Simulation summary

Th3Cd2C (P4_132), (310) facet by r2SCAN -> surface energy 1.09 J/m^2
Fe7Ga3 (C2/m) by r2SCAN+DMFT at 600 K with a fixed double counting, paramagnetic, with an assumed rate for phonons -> DMFT-calculated dc resistivity in the PM phase at 600 K 125 μΩ-cm, Seebeck coefficient S of the paramagnetic phase at T = 600 K from DMFT -3 μV K⁻¹
Sc3Ge (P4_2/n) by r2SCAN (remark: the magnetic order is undecided) -> magnetic moment per atom 0.37 μ_B/atom
molybdenum trifluoride (R-3c) by r2SCAN -> bulk modulus 22 GPa
HgTl2O (R3m) by r2SCAN -> magnetic moment per atom 0.00 μ_B/atom
Cu2ZnGeTe2S2 (C2), (100) surface by r2SCAN+rVV10 -> E_vac − E_VBM 4.79 eV
Ta2Ni3Se8 (Pbam), temperature: 300, carriers: holes, doping: 19 by r2SCAN -> hole mobility μh at 300 K along the second-highest-mobility axis (AMSET) 19 cm²/Vs, fraction of hole scattering due to polar phonons in the pure crystal at 300 K 84 %, hole POP scattering rate at 300 K (undoped crystal) 31.4 per ps, μp from AMSET at 300 K and 10¹⁹ holes/cm³ 10 cm²/Vs, AMSET electrical conductivity at 300 K for a hole concentration of 10¹⁹ cm⁻³ 16 S/cm, (S²σ)_max for hole doping along the highest-PF axis (AMSET, T = 300 K) 37.0 μW/(cm K²)
AlTa2O6 (P4_2/mnm) by r2SCAN -> largest atom-resolved magnetic moment 0.18 Bohr magnetons, μ0M 0.00 T, magnetic energy difference ΔE = E_other − EFM (lowest-energy other order) -11 meV per magnetic atom